Simulation summary

When Ti6SiC2F6 [P-31m] is calculated with rMS-RPBEl (remark: doubtful: it includes the strain energy of another functional's geometry), the mixing energy relative to Ti2CF2 and Ti2SiF2 in the P-3m1 structure is 134.8 meV/atom.